hydroxylated wurtzite ZnO(0001) (5.6 bridging OH/nm²), surface O atom (bonded to Zn, and to Hf of the adsorbate; accepting an H bond from O; 0.5 Å above the adsorbate-free surface's top heavy atom) beside the adsorbed product of the step O-H* + Hf(NMe2)4 → O-Hf(NMe2)3* + HNMe2, coverage 0.92 × 10¹⁴ cm⁻² by r2SCAN+rVV10 (remark: the slab has an unscreened polarization field; the product may have lower forms) => bond length O-Zn 1.93 Å, bond length O-Hf (to the adsorbate) 1.88 Å, hydrogen-bond length from H to its acceptor (accepted from O) 1.97 Å